Simulation summary

According to DFT (PBE), MgZn5O6 in P-3m1 (remark: doubtful) has a mean high-frequency relative permittivity of 5.014 and a directionally averaged long-wavelength refractive index of 2.239. At the DFT (PBE) level, the (100) face of B19 IrMo in Pmma (6.7 Å film) shows a surface energy per unit area of 2.6 J/m^2.